DFT-LDA predicts that TlLi2ICl2 (I-42m) has a formation energy referenced to the P-4m2 phases of Li2TlI3 and Li2TlCl3 of -0.757 meV/atom.